Simulation summary

LDA gives Ir substituting for Hf in tetragonal SrHfO3 [I4/mcm] (1 in 8) a net μ_spin per cell of 1 μB and a highest spin magnetic moment among all atomic sites of 0.562 μB.

HSE06 predicts that Al substituting for Zn in TaNi6Zn [P-6m2] (1 in 6) has a DOS near E_F (about ±0.4 eV) of 0.325 states/eV per atom.

PBEsol gives a Sr substitutional on K (6-fold site) in K3ReH6 [#225] (1 of 12 replaced) an energy of substitution of -0.8 eV.

PBEsol gives the (11-20) face of TiTaNb2C3 [#160] (4.7 Å thin film) a DOS near E_F (about ±0.2 eV) of 0.670 states/eV per atom.